Simulation summary

r²SCAN+rVV10 run on Si(100)-(2×1):H with one H on each dimer atom, etch step Br2(g) → Br (on its neighbour Si) + Br (on the site's own Si), with the surface's Si-Si parted (the first reaction of Br2 near the Si-Si back bond of (*Si)2(*SiH)SiH), periodic surface cell, 1.18 nm² in area (remark: not checked against measurements) finished: ΔE_ads before reaction (negative if bound) = -0.36 eV, energy of the product relative to the separated reactants = -2.66 eV
r²SCAN+rVV10 run on amorphous SiO2 with 4.1 OH per nm², etch step (*O)2SiF2 + H2O(g) → (*O)SiF2(OH) + *OH (H2O breaking the Si-O back bond; once the site has reacted with 1 HF), at a site where one Si atom starts bonded to F at 1.57, F at 1.58, O at 1.59, O at 1.61 Å, 1.45 nm² cell (remark: not checked against measurements; one patch of a glass that a learned potential made; one site of one small amorphous model; the surface is metastable, as it has a lower form) finished: ΔE_ads before reaction (negative if bound) = -0.72 eV, energy of the product relative to the separated reactants = -0.20 eV, E_rxn at the lowest-energy site found, separated reactants → product = -0.51 eV